According to r²SCAN+rVV10, a surface Zn atom (bonded to 3 O, and to N of the adsorbate; 1.2 Å below the adsorbate-free surface's top heavy atom) beside the adsorbed product of the step O-Ga(NMe2)2* + H2O → O-Ga(NMe2)(OH)* + HNMe2 (earlier: Ga(NMe2)3 monomer binds at O-H and loses NMe2 as HNMe2) on hydroxylated wurtzite ZnO(0001), with 5.6 bridging OH per nm² (coverage 0.92 per nm²) (remark: the slab has an unscreened polarization field; the product may have lower forms) has a shortest bond length Zn-O of 1.96 Å, a longest bond length Zn-O of 2.04 Å and a bond length Zn-N (to the adsorbate) of 2.03 Å.